Relaxed structures from a DFT study of these cases:
- solid Co(C15H23Si2)(cod) (C15H23Si2 has SMILES C[Si](C)(C)c1cc([Si](C)(C)C)[c-]2ccccc12); molecular crystal
- gaseous Co(C15H23Si2)(cod) (C15H23Si2 has SMILES C[Si](C)(C)c1cc([Si](C)(C)C)[c-]2ccccc12)

They can include metastable forms, forms that only their symmetry keeps from distorting, and reference structures, such as a clean host or a free molecule. Many lattices were held, and may come from another functional.

The crystal (CoSi2C23H35), relaxed in rev-vdW-DF2 with the lattice free:
{"group": "P2_1/c", "cell": {"a": 8.216, "b": 13.464, "c": 21.253, "beta": 112.44}, "sites": [["C", "4e", 0.0057, 0.7329, 0.3114], ["C", "4e", 0.0266, 0.5342, 0.295], ["C", "4e", 0.0284, 0.0669, 0.3778], ["C", "4e", 0.0361, 0.708, 0.6281], ["C", "4e", 0.0473, 0.6436, 0.4251], ["C", "4e", 0.1063, 0.7137, 0.3816], ["C", "4e", 0.1304, 0.5412, 0.4274], ["C", "4e", 0.1547, 0.5201, 0.3617], ["C", "4e", 0.1597, 0.0709, 0.2201], ["C", "4e", 0.1699, 0.1845, 0.229], ["C", "4e", 0.2168, 0.1548, 0.5695], ["C", "4e", 0.2854, 0.6491, 0.0947], ["C", "4e", 0.2893, 0.6629, 0.2387], ["C", "4e", 0.3369, 0.7466, 0.2838], ["C", "4e", 0.3821, 0.5797, 0.2801], ["C", "4e", 0.3888, 0.0232, 0.7645], ["C", "4e", 0.4108, 0.5526, 0.6177], ["C", "4e", 0.4109, 0.046, 0.1007], ["C", "4e", 0.4168, 0.575, 0.9032], ["C", "4e", 0.433, 0.246, 0.4929], ["C", "4e", 0.4549, 0.7195, 0.3519], ["C", "4e", 0.4853, 0.6148, 0.3491], ["C", "4e", 0.4893, 0.0871, 0.8148], ["Co", "4e", 0.2092, 0.6439, 0.3211], ["H", "4e", 0.0244, 0.6942, 0.7919], ["H", "4e", 0.0277, 0.0079, 0.6366], ["H", "4e", 0.0374, 0.1984, 0.9271], ["H", "4e", 0.0441, 0.0104, 0.7548], ["H", "4e", 0.054, 0.0182, 0.9399], ["H", "4e", 0.0581, 0.1987, 0.8467], ["H", "4e", 0.0872, 0.6738, 0.4772], ["H", "4e", 0.0977, 0.1386, 0.0951], ["H", "4e", 0.1026, 0.0667, 0.4334], ["H", "4e", 0.1156, 0.2064, 0.5372], ["H", "4e", 0.1228, 0.0796, 0.3532], ["H", "4e", 0.1326, 0.647, 0.6454], ["H", "4e", 0.1825, 0.0797, 0.5475], ["H", "4e", 0.1942, 0.7268, 0.91], ["H", "4e", 0.2032, 0.0479, 0.1792], ["H", "4e", 0.2052, 0.2031, 0.2833], ["H", "4e", 0.2058, 0.6506, 0.0395], ["H", "4e", 0.2073, 0.1542, 0.6199], ["H", "4e", 0.2518, 0.0351, 0.2668], ["H", "4e", 0.2597, 0.0336, 0.8669], ["H", "4e", 0.263, 0.541, 0.4683], ["H", "4e", 0.2763, 0.2161, 0.2149], ["H", "4e", 0.2788, 0.5878, 0.8962], ["H", "4e", 0.2878, 0.6781, 0.7691], ["H", "4e", 0.3156, 0.0506, 0.7129], ["H", "4e", 0.3317, 0.0716, 0.0493], ["H", "4e", 0.3317, 0.6059, 0.5794], ["H", "4e", 0.3448, 0.1891, 0.9778], ["H", "4e", 0.3543, 0.5771, 0.1065], ["H", "4e", 0.3825, 0.1909, 0.4515], ["H", "4e", 0.3871, 0.7073, 0.1059], ["H", "4e", 0.4168, 0.5414, 0.8558], ["H", "4e", 0.4362, 0.7297, 0.5041], ["H", "4e", 0.4718, 0.5194, 0.9439], ["H", "4e", 0.4947, 0.1658, 0.803], ["Si", "4e", 0.145, 0.6668, 0.1463], ["Si", "4e", 0.445, 0.191, 0.576]]}

A free molecule (23 C, 1 Co, 35 H and 2 Si atoms), relaxed in rev-vdW-DF2:
61
pbc="F F F"
H -1.888 -2.896 -3.428
H -1.397 -4.433 -1.539
H -0.929 -0.625 -3.516
H 0.064 -3.736 0.329
H -2.572 -1.765 2.088
H -3.963 -0.709 1.806
H -3.357 2.512 -0.66
H -3.671 1.737 0.888
H -2.822 1.189 2.751
H -2.076 -0.111 3.672
H -1.289 3.39 -0.004
H -2.068 3.379 1.581
H -0.596 3.35 -3.809
H -1.377 2.786 -2.309
H -1.248 1.701 -3.711
H 3.033 1.138 -3.684
H 2.136 2.302 -4.694
H 1.584 0.614 -4.568
H 1.179 3.59 -0.676
H 1.888 4.192 -2.192
H 2.782 3.017 -1.204
H 2.789 -3.879 0.966
H 3.767 -3.486 2.401
H 4.048 -2.629 0.864
H 3.694 0.093 2.277
H 3.39 -0.726 3.824
H 2.224 0.467 3.208
H -0.015 -1.791 3.491
H 1.219 -2.958 4.032
H 0.183 -3.336 2.638
H -2.412 -1.536 -0.273
H -2.412 0.51 -1.515
H 0.025 0.381 2.714
H 0.371 2.273 1.293
H 2.128 1.007 0.334
C -1.25 -2.543 -2.614
C -0.968 -3.429 -1.527
C -0.723 -1.277 -2.664
C -0.16 -3.043 -0.486
C -2.857 -0.756 1.744
C -2.882 1.924 0.141
C -2.191 0.29 2.652
C -1.718 2.72 0.76
C -0.722 2.482 -3.14
C 2.026 1.45 -4.003
C 1.776 3.3 -1.555
C 3.27 -3.055 1.517
C 2.906 -0.345 2.91
C 0.729 -2.524 3.144
C -2.38 -0.61 0.314
C -2.375 0.604 -0.424
C -0.826 0.675 2.093
C -0.618 1.799 1.242
C 1.504 0.246 -0.135
C 0.119 -0.827 -1.6
C 0.4 -1.732 -0.486
C 0.825 0.42 -1.392
C 1.246 -1.051 0.451
Si 0.959 1.903 -2.516
Si 2.015 -1.74 2.013
Co -0.517 0.109 0.187

A free molecule (23 C, 1 Co, 35 H and 2 Si atoms), relaxed in rev-vdW-DF2:
61
pbc="F F F"
H -2.139 -1.487 -4.144
H -2.23 -3.452 -2.627
H -0.665 0.438 -3.646
H -0.878 -3.547 -0.567
H -1.574 -1.053 3.193
H -3.207 -0.418 2.974
H -4.123 1.432 -0.466
H -3.79 1.357 1.262
H -2.416 1.828 2.812
H -1.128 1.152 3.801
H -2.3 2.829 -0.937
H -2.669 3.414 0.691
H 3.291 2.385 -3.895
H 2.264 0.952 -4.155
H 3.613 0.876 -3.001
H 2.052 3.352 0.135
H 3.097 3.952 -1.172
H 3.499 2.434 -0.343
H -0.274 2.686 -3.494
H 0.829 4.059 -3.268
H -0.329 3.628 -1.988
H 2.77 -4.02 0.311
H 3.306 -4.038 2.01
H 3.781 -2.698 0.935
H 2.6 -0.609 2.926
H 2.139 -1.935 4.014
H 0.914 -0.758 3.474
H -0.088 -4.427 1.377
H -0.884 -3.199 2.394
H 0.406 -4.221 3.066
H -2.005 -1.83 0.972
H -2.773 -0.49 -0.874
H 0.439 1.577 2.094
H -0.146 2.749 0.099
H 2.202 0.437 0.663
C -1.529 -1.485 -3.238
C -1.583 -2.612 -2.364
C -0.713 -0.412 -2.962
C -0.833 -2.668 -1.213
C -2.167 -0.338 2.599
C -3.308 1.346 0.271
C -1.604 1.081 2.81
C -2.331 2.523 0.123
C 2.815 1.527 -3.394
C 2.664 3.042 -0.726
C 0.346 3.213 -2.752
C 2.959 -3.386 1.192
C 1.8 -1.33 3.158
C 0.08 -3.676 2.164
C -2.076 -0.749 1.145
C -2.565 0.035 0.068
C -0.587 1.433 1.731
C -0.929 2.113 0.525
C 1.486 -0.055 0.002
C 0.077 -0.424 -1.779
C 0.015 -1.569 -0.877
C 0.978 0.544 -1.213
C 0.906 -1.338 0.25
Si 1.668 2.094 -2.012
Si 1.409 -2.431 1.681
Co -0.563 0.168 0.187
